Calculated properties

We ran PET-OMat-S (machine-learned potential) on InTe-II (-3.6% biaxial strain parallel to (001), zero out-of-plane strain) and found that its strain energy is 28.43 meV atom⁻¹ and its average in-plane stress (tensile positive) is -4.510 GPa.